ZrTi3Sn2C2 in P3m1
functional: r2SCAN
theoretical density: 6.58 g/cc
decomposition energy ΔEd (compound minus competing phases): 24 meV atom⁻¹
cohesive energy: 5.98 eV/atom
total DOS at the Fermi energy: 0.48 per eV per atom